Computed values

According to DFT (r2SCAN), OsPt3B [P-3m1] has a theoretical band gap Eg of 0.00 eV.
According to r2SCAN+rVV10, LiWSbO6 [P312] has an E_f of -2.04 eV per atom.
At the hybrid DFT (HSE06) level, BaSrCu2 [P6_3mc] shows a theoretical band gap Eg of 0.00 eV.
According to r2SCANh, AgPaTe3 [Cmcm] has an E_f of -0.76 eV per atom.